Within MACE-MPA-0+D3(BJ) (machine-learned potential), CClP (I4mm) is found to have an elastic constant C11 of 2.75 GPa, an elastic constant C12 of 8.16 GPa, an elastic constant C13 of 2.35 GPa, an elastic constant C33 of 27.27 GPa and an elastic constant C44 of -2.58 GPa. Within MACE-MPA-0 (machine-learned potential), CuNb2Sb3 (P-4m2) is found to have an elastic constant C11 of 146.7 GPa, an elastic constant C12 of 160.7 GPa, an elastic constant C13 of 90.64 GPa, an elastic constant C33 of 221.1 GPa and an elastic constant C44 of 73.13 GPa. tetragonal YGa3 (I4/mmm, tetragonal) was studied in DFT-PBEsol (remark: doubtful: the cell is unstable against strain in DFT), where its elastic constant C11 equals 130.2 GPa, its elastic constant C12 equals 43.00 GPa, its elastic constant C13 equals 57.43 GPa, its elastic constant C33 equals 130.7 GPa and its elastic constant C44 equals 55.71 GPa. Within SevenNet-0 (machine-learned potential), tetragonal CoNi2Si2 (I4/mmm, tetragonal) is found to have an elastic constant C11 of 73.27 GPa, an elastic constant C12 of 225.1 GPa, an elastic constant C13 of 185.4 GPa, an elastic constant C33 of 308.4 GPa and an elastic constant C44 of -29.27 GPa. Within PET-OMat-S (machine-learned potential), tetragonal GdMnRuGa2 (I-4m2, tetragonal) is found to have an elastic constant C11 of 95.76 GPa, an elastic constant C12 of 103.9 GPa, an elastic constant C13 of 79.00 GPa, an elastic constant C33 of 133.8 GPa and an elastic constant C44 of 40.47 GPa. rhombohedral In5Ga2NSb6 (R3m, rhombohedral) was studied in PET-OMat-S (machine-learned potential), where its elastic constant C11 equals -0.67 GPa, its elastic constant C12 equals 91.01 GPa, its elastic constant C13 equals 23.51 GPa, its elastic constant C33 equals 82.88 GPa and its elastic constant C44 equals 10.95 GPa. rhombohedral MnIr2In4 (R-3m, rhombohedral) was studied in MACE-MPA-0 (machine-learned potential) (remark: not the ground state), where its elastic constant C11 equals 140.4 GPa, its elastic constant C12 equals 116.3 GPa, its elastic constant C13 equals 63.87 GPa, its elastic constant C33 equals 170.1 GPa and its elastic constant C44 equals 17.71 GPa. tetragonal TiRh2Al (P4/mmm, tetragonal) was studied in PET-OMat-S (machine-learned potential), where its elastic constant C11 equals 196.3 GPa, its elastic constant C12 equals 196.6 GPa, its elastic constant C13 equals 158.3 GPa, its elastic constant C33 equals 263.7 GPa and its elastic constant C44 equals 76.28 GPa. Within PET-MAD-S 1.6 (machine-learned potential), NaLiHgTe2 (I-4m2) (remark: doubtful: the cell is unstable against strain in DFT) is found to have an elastic constant C11 of 51.89 GPa, an elastic constant C12 of 6.21 GPa, an elastic constant C13 of 12.35 GPa, an elastic constant C33 of 53.34 GPa and an elastic constant C44 of -11.37 GPa. tetragonal Sc4Co (I4/m, tetragonal) was studied in PET-OMat-S (machine-learned potential), where its elastic constant C11 equals 68.09 GPa, its elastic constant C12 equals 58.57 GPa, its elastic constant C13 equals 42.47 GPa, its elastic constant C33 equals 122.7 GPa and its elastic constant C44 equals 31.36 GPa. rhombohedral Na4ZnSb2 (R-3m, rhombohedral) was studied in PET-MAD-S 1.6+D3(BJ) (machine-learned potential), where its elastic constant C11 equals 37.12 GPa, its elastic constant C12 equals 7.86 GPa, its elastic constant C13 equals 5.39 GPa, its elastic constant C33 equals 50.66 GPa and its elastic constant C44 equals -4.09 GPa. Within MACE-MPA-0 (machine-learned potential), rhombohedral SrCdSSe (R3m, rhombohedral) is found to have an elastic constant C11 of 65.18 GPa, an elastic constant C12 of 50.53 GPa, an elastic constant C13 of 31.45 GPa, an elastic constant C33 of 80.79 GPa and an elastic constant C44 of 10.54 GPa. Within DFT-PBEsol, rhombohedral strontium titanium trioxide (R3c, rhombohedral) (remark: doubtful: the cell is unstable against strain in DFT) is found to have an elastic constant C11 of 127.1 GPa, an elastic constant C12 of 288.5 GPa, an elastic constant C13 of 78.55 GPa, an elastic constant C33 of 272.5 GPa and an elastic constant C44 of 44.44 GPa. YAl3N4 (R3m) was studied in DFT-PBEsol (remark: doubtful: the cell is unstable against strain in DFT), where its elastic constant C11 equals 240.9 GPa, its elastic constant C12 equals 148.4 GPa, its elastic constant C13 equals 79.43 GPa, its elastic constant C33 equals 387.5 GPa and its elastic constant C44 equals -221.2 GPa. cubic Mn2CoPb (F-43m, cubic) was studied in PET-OMat-S (machine-learned potential), where its elastic constant C11 equals 65.20 GPa, its elastic constant C12 equals 68.53 GPa and its elastic constant C44 equals 42.89 GPa. Within SevenNet-0+D3(BJ) (machine-learned potential), rhombohedral CBrN (R3m, rhombohedral) (using the CIN cell parameters) is found to have an elastic constant C11 of 2.40 GPa, an elastic constant C12 of 1.25 GPa, an elastic constant C13 of -0.09 GPa, an elastic constant C33 of 57.22 GPa and an elastic constant C44 of 0.95 GPa.